Computed values

[r2SCAN+D3(BJ)-ATM] Li3TaO4 (lithium tantalum oxide) (space group C2/m, #12), (010) surface, thickness t = 6.1 Å: IP = 7.04 eV